First-principles data

| crystal | space group | case | method | result |
|---|---|---|---|---|
| Cu3Ni3Sn2 | Pm | biaxial ε∥ = +2.4%, (010) plane | DFT (PBEsol) | calculated band gap 0.00 eV |
| Al5Ga3P4As4 | P1 | uniaxial strain ∥ [100]: -4.5%, transverse dimensions constant | DFT (PBEsol) | mean distance to the nearest neighbour 2.470 Å; shortest distance from As to its first shell of neighbours 2.517 Å; longest distance from As to its first shell of neighbours 2.683 Å |
| LaNi2Ge2 | I4/mmm | - | hybrid DFT (HSE06) | volume 17.2 Å³ per atom |
| CrSn12 | Im-3 | - | PBEsol+DMFT | largest lasting moment of a d shell in the paramagnet 3.998 μB; largest instantaneous moment of a d shell 4.142 μB |
| UWB4 | Cmmm | biaxial ε∥ = +3%, (001) plane | DFT (r2SCAN) | density of states within about 0.4 eV of the Fermi level 0.489 states/eV per atom; spin polarisation near the Fermi level 29.98 % |
| C18Br2F10N2S2 | P21/c | - | HSE06+D3 | lattice constant a 9.951 Å; lattice constant b 16.38 Å; lattice constant c 6.252 Å; density 2.193 g/cm³; mean distance to the nearest neighbour 1.389 Å; β of the conventional cell 101.9 ° |
| AgAuIn4 | Amm2 | - | DFT (PBEsol) | density of states within about 0.4 eV of the Fermi level 0.332 states/eV per atom |
| Na2Cu2CrTe4 | C2/m | - | hybrid DFT (HSE06) | calculated band gap 0.00 eV |
| Mg2AlTaO6 | R3 | lattice fixed to that of Mg2ScTaO6 | DFT (r2SCAN) | bulk modulus 120 GPa |
| MgLa2CrO6 | R-3 | biaxial ε∥ = -0.8%, (0001) plane | DFT (r2SCAN) | volume 11.6 Å³ per atom |
| C2H10BN | P2_1/c | - | HSE06+BSE | binding energy of the lowest direct exciton 1.726 eV; energy of the lowest bright exciton 6.078 eV; refractive index at 589 nm with excitons 1.637 |
| ZrCr3Al2C2 | P3m1 | - | DFT (r2SCAN) | bulk modulus 174 GPa |